Computed values

Crystal & Space group & Theory & Mean atomic volume [Å3/atom] \\
\hline
Cr2MnCo & Pmmm & r2SCAN meta-GGA & 12.4 \\
Sc$_{2}$IrAl$_{3}$ & R$\bar{3}$m & r2SCAN meta-GGA & 17.0 \\
Cu2ZnO4 & Pbcm & r2SCAN meta-GGA & 9.7 \\
Pd8Zn2Se & P4/mmm & r2SCAN meta-GGA & 15.2 \\